{"compound": "AlAs", "system": "Si on the Al site (Si_{Al}), +1 charge state, 1 × 10²⁰ defects per cm³, excluding phonon scattering by free carriers", "method": "HSE06 (partly with r2SCAN force constants) + T-matrix and Boltzmann transport", "remark": "the same calculation in r2SCAN missed its lab check on dopants that give free carriers", "average inverse relaxation time for phonon-defect scattering at 0.5 THz (mass term only) [ns⁻¹]": 3.4e-06, "average inverse relaxation time for phonon-defect scattering at 1 THz (mass term only) [ns⁻¹]": 6.1e-05, "average inverse relaxation time for phonon-defect scattering at 1.5 THz (mass term only) [ns⁻¹]": 0.00038, "average inverse relaxation time for phonon-defect scattering at 2 THz (mass term only) [ns⁻¹]": 0.0018, "average inverse relaxation time for phonon-defect scattering at 3 THz (mass term only) [ns⁻¹]": 0.019, "average inverse relaxation time for phonon-defect scattering at 4 THz (mass term only) [ns⁻¹]": 0.018}
{"compound": "c-BN", "system": "O on the N site (O_{N}), +1 charge state, 1 × 10²⁰ defects per cm³, excluding phonon scattering by free carriers", "method": "r2SCAN + T-matrix and Boltzmann transport", "remark": "this method missed its lab check on dopants that give free carriers", "average inverse relaxation time for phonon-defect scattering at 3 THz (mass term only) [ns⁻¹]": 0.00056, "average inverse relaxation time for phonon-defect scattering at 4 THz (mass term only) [ns⁻¹]": 0.0018, "average inverse relaxation time for phonon-defect scattering at 6 THz (mass term only) [ns⁻¹]": 0.0099, "average inverse relaxation time for phonon-defect scattering at 8 THz (mass term only) [ns⁻¹]": 0.034, "average inverse relaxation time for phonon-defect scattering at 12 THz (mass term only) [ns⁻¹]": 0.24, "average inverse relaxation time for phonon-defect scattering at 16 THz (mass term only) [ns⁻¹]": 1.2}
{"compound": "GaInZnO4", "space_group": "No. 160", "system": "Y on the Zn site (Y_{Zn}), ordered model, q = +1, n_def = 1×10²⁰ cm⁻³, without phonon-carrier scattering", "method": "PBEsol (partly with r2SCAN force constants) + T-matrix and Boltzmann transport", "remark": "the same calculation in r2SCAN missed its lab check on dopants that give free carriers; the real, disordered material conducts heat much less well", "average inverse relaxation time for phonon-defect scattering at 0.5 THz (mass term only) [ns⁻¹]": 0.00074, "average inverse relaxation time for phonon-defect scattering at 1 THz (mass term only) [ns⁻¹]": 0.013, "average inverse relaxation time for phonon-defect scattering at 1.5 THz (mass term only) [ns⁻¹]": 0.082, "average inverse relaxation time for phonon-defect scattering at 2 THz (mass term only) [ns⁻¹]": 0.46, "average inverse relaxation time for phonon-defect scattering at 3 THz (mass term only) [ns⁻¹]": 8.5, "average inverse relaxation time for phonon-defect scattering at 4 THz (mass term only) [ns⁻¹]": 15}
{"compound": "AlN", "system": "Li on the Al site (Li_{Al}), -2 charge state, 1 × 10²⁰ defects per cm³, excluding phonon scattering by free carriers", "method": "r2SCAN + T-matrix and Boltzmann transport", "remark": "this method missed its lab check on dopants that give free carriers", "average inverse relaxation time for phonon-defect scattering at 2 THz (mass term only) [ns⁻¹]": 0.059, "average inverse relaxation time for phonon-defect scattering at 3 THz (mass term only) [ns⁻¹]": 0.28, "average inverse relaxation time for phonon-defect scattering at 4 THz (mass term only) [ns⁻¹]": 0.86, "average inverse relaxation time for phonon-defect scattering at 6 THz (mass term only) [ns⁻¹]": 4.1, "average inverse relaxation time for phonon-defect scattering at 8 THz (mass term only) [ns⁻¹]": 21, "average inverse relaxation time for phonon-defect scattering at 12 THz (mass term only) [ns⁻¹]": 81}
{"compound": "InP", "system": "Fe on the In site (Fe_{In}), 1 × 10^20 defects per cm^3, each with charge -1 and 4 unpaired electrons, no phonon scattering by free carriers", "method": "r2SCAN + T-matrix and Boltzmann transport", "remark": "this method missed its lab check on dopants that give free carriers; leaves out scattering by the defect's spin or reorientation", "average inverse relaxation time for phonon-defect scattering at 0.5 THz (mass term only) [ns⁻¹]": 0.013, "average inverse relaxation time for phonon-defect scattering at 1 THz (mass term only) [ns⁻¹]": 0.26, "average inverse relaxation time for phonon-defect scattering at 1.5 THz (mass term only) [ns⁻¹]": 2.0, "average inverse relaxation time for phonon-defect scattering at 2 THz (mass term only) [ns⁻¹]": 12, "average inverse relaxation time for phonon-defect scattering at 3 THz (mass term only) [ns⁻¹]": 59}
{"compound": "β-Ga2O3", "system": "As on the Ga site (As_{Ga}), octahedral Ga site, +2 charge state, free-carrier scattering neglected, defect concentration 1×10²⁰ cm⁻³", "method": "HSE06 (partly with r2SCAN force constants) + T-matrix and Boltzmann transport", "remark": "the same calculation in r2SCAN missed its lab check on dopants that give free carriers", "average inverse relaxation time for phonon-defect scattering at 1.5 THz (mass term only) [ns⁻¹]": 0.0025, "average inverse relaxation time for phonon-defect scattering at 2 THz (mass term only) [ns⁻¹]": 0.0096, "average inverse relaxation time for phonon-defect scattering at 3 THz (mass term only) [ns⁻¹]": 0.059, "average inverse relaxation time for phonon-defect scattering at 4 THz (mass term only) [ns⁻¹]": 0.54, "average inverse relaxation time for phonon-defect scattering at 6 THz (mass term only) [ns⁻¹]": 0.50}
{"compound": "3C-SiC", "system": "Pb on the C site (Pb_{C}), neutral charge state, defect density 1×10²⁰ cm⁻³", "method": "PBEsol (partly with r2SCAN force constants) + T-matrix and Boltzmann transport", "remark": "the same calculation in r2SCAN missed its lab check", "average inverse relaxation time for phonon-defect scattering at 2 THz (mass term only) [ns⁻¹]": 6.8, "average inverse relaxation time for phonon-defect scattering at 3 THz (mass term only) [ns⁻¹]": 130, "average inverse relaxation time for phonon-defect scattering at 4 THz (mass term only) [ns⁻¹]": 790, "average inverse relaxation time for phonon-defect scattering at 6 THz (mass term only) [ns⁻¹]": 100, "average inverse relaxation time for phonon-defect scattering at 8 THz (mass term only) [ns⁻¹]": 64, "average inverse relaxation time for phonon-defect scattering at 12 THz (mass term only) [ns⁻¹]": 95}
{"compound": "ZnO", "system": "Al on the Zn site (Al_{Zn}), +1 charge state, 1 × 10²⁰ defects per cm³, excluding phonon scattering by free carriers", "method": "r2SCAN + T-matrix and Boltzmann transport", "remark": "this method missed its lab check on dopants that give free carriers", "average inverse relaxation time for phonon-defect scattering at 1.5 THz (mass term only) [ns⁻¹]": 0.28, "average inverse relaxation time for phonon-defect scattering at 2 THz (mass term only) [ns⁻¹]": 0.88, "average inverse relaxation time for phonon-defect scattering at 3 THz (mass term only) [ns⁻¹]": 8.3, "average inverse relaxation time for phonon-defect scattering at 4 THz (mass term only) [ns⁻¹]": 22}
{"compound": "cubic BAs", "space_group": "No. 216", "system": "Sn on the As site (Sn_{As}), -1 charge state, 1 × 10²⁰ defects per cm³, excluding phonon scattering by free carriers", "method": "PBEsol (partly with r2SCAN force constants) + T-matrix and Boltzmann transport", "remark": "the same calculation in r2SCAN missed its lab check on dopants that give free carriers", "average inverse relaxation time for phonon-defect scattering at 1.5 THz (mass term only) [ns⁻¹]": 0.099, "average inverse relaxation time for phonon-defect scattering at 2 THz (mass term only) [ns⁻¹]": 0.37, "average inverse relaxation time for phonon-defect scattering at 3 THz (mass term only) [ns⁻¹]": 3.6, "average inverse relaxation time for phonon-defect scattering at 4 THz (mass term only) [ns⁻¹]": 31, "average inverse relaxation time for phonon-defect scattering at 6 THz (mass term only) [ns⁻¹]": 22, "average inverse relaxation time for phonon-defect scattering at 8 THz (mass term only) [ns⁻¹]": 26}
{"compound": "GaP", "system": "S on the P site (S_{P}), +1 charge state, 1 × 10²⁰ defects per cm³, excluding phonon scattering by free carriers", "method": "HSE06 (partly with r2SCAN force constants) + T-matrix and Boltzmann transport", "remark": "the same calculation in r2SCAN missed its lab check on dopants that give free carriers", "average inverse relaxation time for phonon-defect scattering at 0.5 THz (mass term only) [ns⁻¹]": 2.1e-06, "average inverse relaxation time for phonon-defect scattering at 1 THz (mass term only) [ns⁻¹]": 3.7e-05, "average inverse relaxation time for phonon-defect scattering at 1.5 THz (mass term only) [ns⁻¹]": 0.00021, "average inverse relaxation time for phonon-defect scattering at 2 THz (mass term only) [ns⁻¹]": 0.00088, "average inverse relaxation time for phonon-defect scattering at 3 THz (mass term only) [ns⁻¹]": 0.0089}
{"compound": "InAs", "system": "Ge on the In site (Ge_{In}), +1 charge state, 1 × 10²⁰ defects per cm³, excluding phonon scattering by free carriers", "method": "r2SCAN + T-matrix and Boltzmann transport", "remark": "this method missed its lab check on dopants that give free carriers; the host's gap nearly or wholly closes in this functional", "average inverse relaxation time for phonon-defect scattering at 0.5 THz (mass term only) [ns⁻¹]": 0.0085, "average inverse relaxation time for phonon-defect scattering at 1 THz (mass term only) [ns⁻¹]": 0.21, "average inverse relaxation time for phonon-defect scattering at 1.5 THz (mass term only) [ns⁻¹]": 3.4, "average inverse relaxation time for phonon-defect scattering at 2 THz (mass term only) [ns⁻¹]": 9.7}
{"compound": "zinc blende AlP", "space_group": "No. 216", "system": "Na on the Al site (Na_{Al}), -2 charge state, 1 × 10²⁰ defects per cm³, excluding phonon scattering by free carriers", "method": "r2SCAN + T-matrix and Boltzmann transport", "remark": "this method missed its lab check on dopants that give free carriers", "average inverse relaxation time for phonon-defect scattering at 1 THz (mass term only) [ns⁻¹]": 0.00073, "average inverse relaxation time for phonon-defect scattering at 1.5 THz (mass term only) [ns⁻¹]": 0.0040, "average inverse relaxation time for phonon-defect scattering at 2 THz (mass term only) [ns⁻¹]": 0.015, "average inverse relaxation time for phonon-defect scattering at 3 THz (mass term only) [ns⁻¹]": 0.12, "average inverse relaxation time for phonon-defect scattering at 4 THz (mass term only) [ns⁻¹]": 0.69, "average inverse relaxation time for phonon-defect scattering at 6 THz (mass term only) [ns⁻¹]": 1.6}
{"compound": "MgO", "space_group": "Fm-3m", "system": "C on O's site, neutral, 2 unpaired electrons, 1e20 defects/cm³", "method": "PBEsol (partly with r2SCAN force constants) + T-matrix and Boltzmann transport", "remark": "the same calculation in r2SCAN missed its lab check; leaves out scattering by the defect's spin or reorientation; the change in the bonds probably reaches beyond the atoms calculated", "average inverse relaxation time for phonon-defect scattering at 2 THz (mass term only) [ns⁻¹]": 0.0024, "average inverse relaxation time for phonon-defect scattering at 3 THz (mass term only) [ns⁻¹]": 0.011, "average inverse relaxation time for phonon-defect scattering at 4 THz (mass term only) [ns⁻¹]": 0.034, "average inverse relaxation time for phonon-defect scattering at 6 THz (mass term only) [ns⁻¹]": 0.14, "average inverse relaxation time for phonon-defect scattering at 8 THz (mass term only) [ns⁻¹]": 0.20, "average inverse relaxation time for phonon-defect scattering at 12 THz (mass term only) [ns⁻¹]": 9.5}
{"compound": "rutile GeO2", "space_group": "P42/mnm", "system": "N on O's site, neutral, 1 unpaired electron, 1e20 defects/cm³", "method": "HSE06 (partly with r2SCAN force constants) + T-matrix and Boltzmann transport", "remark": "the same calculation in r2SCAN missed its lab check; leaves out scattering by the defect's spin or reorientation", "average inverse relaxation time for phonon-defect scattering at 1.5 THz (mass term only) [ns⁻¹]": 0.00011, "average inverse relaxation time for phonon-defect scattering at 2 THz (mass term only) [ns⁻¹]": 0.00034, "average inverse relaxation time for phonon-defect scattering at 3 THz (mass term only) [ns⁻¹]": 0.0016, "average inverse relaxation time for phonon-defect scattering at 4 THz (mass term only) [ns⁻¹]": 0.0043, "average inverse relaxation time for phonon-defect scattering at 6 THz (mass term only) [ns⁻¹]": 0.027, "average inverse relaxation time for phonon-defect scattering at 8 THz (mass term only) [ns⁻¹]": 0.21}
{"compound": "bixbyite In2O3", "system": "Mo on the In site (Mo_{In}), 1 × 10²⁰ cm⁻³ defects in the +3 charge state on C2 indium sites, excluding phonon scattering by free carriers", "method": "PBEsol (partly with r2SCAN force constants) + T-matrix and Boltzmann transport", "remark": "the same calculation in r2SCAN missed its lab check on dopants that give free carriers", "average inverse relaxation time for phonon-defect scattering at 0.5 THz (mass term only) [ns⁻¹]": 0.00046, "average inverse relaxation time for phonon-defect scattering at 1 THz (mass term only) [ns⁻¹]": 0.0074, "average inverse relaxation time for phonon-defect scattering at 1.5 THz (mass term only) [ns⁻¹]": 0.039, "average inverse relaxation time for phonon-defect scattering at 2 THz (mass term only) [ns⁻¹]": 0.14, "average inverse relaxation time for phonon-defect scattering at 3 THz (mass term only) [ns⁻¹]": 0.98, "average inverse relaxation time for phonon-defect scattering at 4 THz (mass term only) [ns⁻¹]": 3.3}
{"compound": "alpha-Al2O3", "space_group": "No. 167", "system": "Sn on the Al site (Sn_{Al}), -1 charge state, 1 × 10²⁰ defects per cm³, excluding phonon scattering by free carriers", "method": "r2SCAN + T-matrix and Boltzmann transport", "remark": "this method missed its lab check on dopants that give free carriers", "average inverse relaxation time for phonon-defect scattering at 2 THz (mass term only) [ns⁻¹]": 1.1, "average inverse relaxation time for phonon-defect scattering at 3 THz (mass term only) [ns⁻¹]": 9.9, "average inverse relaxation time for phonon-defect scattering at 4 THz (mass term only) [ns⁻¹]": 90, "average inverse relaxation time for phonon-defect scattering at 6 THz (mass term only) [ns⁻¹]": 160, "average inverse relaxation time for phonon-defect scattering at 8 THz (mass term only) [ns⁻¹]": 78, "average inverse relaxation time for phonon-defect scattering at 12 THz (mass term only) [ns⁻¹]": 43}
{"compound": "zinc blende Ge0.5Si0.5", "space_group": "No. 216", "system": "Nb on the Ge site (Nb_{Ge}), ordered structure, charge state -1, 2 unpaired electrons, free-carrier scattering neglected, defect concentration 1 × 10²⁰ cm⁻³", "method": "r2SCAN + T-matrix and Boltzmann transport", "remark": "this method missed its lab check on dopants that give free carriers; leaves out scattering by the defect's spin or reorientation; the real, disordered material conducts heat much less well", "average inverse relaxation time for phonon-defect scattering at 0.5 THz (mass term only) [ns⁻¹]": 0.00077, "average inverse relaxation time for phonon-defect scattering at 1 THz (mass term only) [ns⁻¹]": 0.014, "average inverse relaxation time for phonon-defect scattering at 1.5 THz (mass term only) [ns⁻¹]": 0.087, "average inverse relaxation time for phonon-defect scattering at 2 THz (mass term only) [ns⁻¹]": 0.43, "average inverse relaxation time for phonon-defect scattering at 3 THz (mass term only) [ns⁻¹]": 6.8, "average inverse relaxation time for phonon-defect scattering at 4 THz (mass term only) [ns⁻¹]": 5.6}
{"compound": "Ge", "system": "substitutional N impurity (N_{Ge}), -1 charge state, 1 × 10²⁰ defects per cm³, excluding phonon scattering by free carriers", "method": "PBEsol (partly with r2SCAN force constants) + T-matrix and Boltzmann transport", "remark": "the same calculation in r2SCAN missed its lab check on dopants that give free carriers; from a small supercell, whose images affect the defect strongly; the host's gap nearly or wholly closes in this functional; the force constants are rough", "average inverse relaxation time for phonon-defect scattering at 0.5 THz (mass term only) [ns⁻¹]": 0.0088, "average inverse relaxation time for phonon-defect scattering at 1 THz (mass term only) [ns⁻¹]": 0.15, "average inverse relaxation time for phonon-defect scattering at 1.5 THz (mass term only) [ns⁻¹]": 0.99, "average inverse relaxation time for phonon-defect scattering at 2 THz (mass term only) [ns⁻¹]": 5.7, "average inverse relaxation time for phonon-defect scattering at 3 THz (mass term only) [ns⁻¹]": 30, "average inverse relaxation time for phonon-defect scattering at 4 THz (mass term only) [ns⁻¹]": 7.5}
{"compound": "Si", "system": "substitutional Mo impurity (Mo_{Si}), neutral defect with 2 unpaired electrons, concentration 1 × 10²⁰ cm⁻³", "method": "PBEsol (partly with r2SCAN force constants) + T-matrix and Boltzmann transport", "remark": "the same calculation in r2SCAN missed its lab check; leaves out scattering by the defect's spin or reorientation; from a small supercell, whose images affect the defect strongly", "average inverse relaxation time for phonon-defect scattering at 1 THz (mass term only) [ns⁻¹]": 0.22, "average inverse relaxation time for phonon-defect scattering at 1.5 THz (mass term only) [ns⁻¹]": 1.5, "average inverse relaxation time for phonon-defect scattering at 2 THz (mass term only) [ns⁻¹]": 8.4, "average inverse relaxation time for phonon-defect scattering at 3 THz (mass term only) [ns⁻¹]": 160, "average inverse relaxation time for phonon-defect scattering at 4 THz (mass term only) [ns⁻¹]": 54, "average inverse relaxation time for phonon-defect scattering at 6 THz (mass term only) [ns⁻¹]": 43}
{"compound": "C", "space_group": "No. 227", "system": "substitutional Pd impurity (Pd_{C}), q = +1, 1 unpaired spin, defect density 1e20 cm⁻³, without phonon-carrier scattering", "method": "HSE06 (partly with r2SCAN force constants) + T-matrix and Boltzmann transport", "remark": "the same calculation in r2SCAN missed its lab check on dopants that give free carriers; leaves out scattering by the defect's spin or reorientation; rough, as its spin state depends on the k-points", "average inverse relaxation time for phonon-defect scattering at 4 THz (mass term only) [ns⁻¹]": 4.2, "average inverse relaxation time for phonon-defect scattering at 6 THz (mass term only) [ns⁻¹]": 56, "average inverse relaxation time for phonon-defect scattering at 8 THz (mass term only) [ns⁻¹]": 810, "average inverse relaxation time for phonon-defect scattering at 12 THz (mass term only) [ns⁻¹]": 130, "average inverse relaxation time for phonon-defect scattering at 16 THz (mass term only) [ns⁻¹]": 64, "average inverse relaxation time for phonon-defect scattering at 24 THz (mass term only) [ns⁻¹]": 75}
{"compound": "beta-Si3N4", "space_group": "No. 176", "system": "H on the N site (H_{N}), N site at Wyckoff position 2c (3-fold axis), charge state 0, relaxed geometry with off-site H, defect density 1e20 cm⁻³", "method": "HSE06 (partly with r2SCAN force constants) + T-matrix and Boltzmann transport", "remark": "the same calculation in r2SCAN missed its lab check; this method makes the pure crystal's conductivity far too high; rough, as an atom is too loosely held to be harmonic", "average inverse relaxation time for phonon-defect scattering at 2 THz (mass term only) [ns⁻¹]": 0.026, "average inverse relaxation time for phonon-defect scattering at 3 THz (mass term only) [ns⁻¹]": 0.17, "average inverse relaxation time for phonon-defect scattering at 4 THz (mass term only) [ns⁻¹]": 0.33, "average inverse relaxation time for phonon-defect scattering at 6 THz (mass term only) [ns⁻¹]": 2.1, "average inverse relaxation time for phonon-defect scattering at 8 THz (mass term only) [ns⁻¹]": 9.4, "average inverse relaxation time for phonon-defect scattering at 12 THz (mass term only) [ns⁻¹]": 16}
{"compound": "GaAs", "system": "B on the As site (B_{As}), -2 charge state, 1 × 10²⁰ defects per cm³, excluding phonon scattering by free carriers", "method": "r2SCAN + T-matrix and Boltzmann transport", "remark": "this method missed its lab check on dopants that give free carriers", "average inverse relaxation time for phonon-defect scattering at 0.5 THz (mass term only) [ns⁻¹]": 0.0089, "average inverse relaxation time for phonon-defect scattering at 1 THz (mass term only) [ns⁻¹]": 0.15, "average inverse relaxation time for phonon-defect scattering at 1.5 THz (mass term only) [ns⁻¹]": 0.87, "average inverse relaxation time for phonon-defect scattering at 2 THz (mass term only) [ns⁻¹]": 4.4, "average inverse relaxation time for phonon-defect scattering at 3 THz (mass term only) [ns⁻¹]": 22, "average inverse relaxation time for phonon-defect scattering at 4 THz (mass term only) [ns⁻¹]": 7.8}
{"compound": "InN", "system": "As on the In site (As_{In}), +2 charge state, 1 × 10²⁰ defects per cm³, excluding phonon scattering by free carriers", "method": "HSE06 (partly with r2SCAN force constants) + T-matrix and Boltzmann transport", "remark": "the same calculation in r2SCAN missed its lab check on dopants that give free carriers", "average inverse relaxation time for phonon-defect scattering at 0.5 THz (mass term only) [ns⁻¹]": 0.0021, "average inverse relaxation time for phonon-defect scattering at 1 THz (mass term only) [ns⁻¹]": 0.034, "average inverse relaxation time for phonon-defect scattering at 1.5 THz (mass term only) [ns⁻¹]": 0.18, "average inverse relaxation time for phonon-defect scattering at 2 THz (mass term only) [ns⁻¹]": 0.59, "average inverse relaxation time for phonon-defect scattering at 3 THz (mass term only) [ns⁻¹]": 6.8, "average inverse relaxation time for phonon-defect scattering at 4 THz (mass term only) [ns⁻¹]": 16}
{"compound": "rutile SnO2", "space_group": "P42/mnm", "system": "N on O's site, neutral, 1 unpaired electron, 1e20 defects/cm³", "method": "HSE06 (partly with r2SCAN force constants) + T-matrix and Boltzmann transport", "remark": "the same calculation in r2SCAN missed its lab check; leaves out scattering by the defect's spin or reorientation", "average inverse relaxation time for phonon-defect scattering at 1.5 THz (mass term only) [ns⁻¹]": 0.00019, "average inverse relaxation time for phonon-defect scattering at 2 THz (mass term only) [ns⁻¹]": 0.00056, "average inverse relaxation time for phonon-defect scattering at 3 THz (mass term only) [ns⁻¹]": 0.0023, "average inverse relaxation time for phonon-defect scattering at 4 THz (mass term only) [ns⁻¹]": 0.0088, "average inverse relaxation time for phonon-defect scattering at 6 THz (mass term only) [ns⁻¹]": 0.18, "average inverse relaxation time for phonon-defect scattering at 8 THz (mass term only) [ns⁻¹]": 4.0}